r2SCAN meta-GGA gives IrAg3 (Pm-3m) (remark: doubtful) a DOS within ~0.2 eV of E_F of 0.740 states/eV per atom and a mean Fermi speed of 4.669 10⁵ m/s.
vdW-DF2 gives ordered CsNa₀.₅Li₀.₅ZnSe₂ (#21) a computed direct band gap of 1.265 eV.
DD-RSH-CAM gives LiIBr₂ (#166) a computed band gap of 2.47 eV.
HISS predicts that HfMo₃C₄ (#65) has an incompressibility of 359 GPa.
DFT (PBEsol) gives InGa5As6 (P31m) (+3% uniaxial strain along [11-20]) (remark: without LO-TO splitting) a highest Γ-point phonon frequency of 260 cm^-1.
r²SCAN+D3(BJ)-ATM predicts that K3Mg2F7 (I4/mmm) has a total (electronic + ionic) dielectric constant of 5.8.
PBE0-1/3 predicts that KBr₂ (#12) (under biaxial strain of +4.5% in the (100) plane) has a computed direct band gap of 4.840 eV, a strain energy of 6.741 meV/atom and a mean in-plane stress σ_∥ (positive = tensile) of 0.565 GPa.
DFT (PBEsol) gives LiScNiPb (F-43m) an atomic volume of 15.9 Å^3/atom.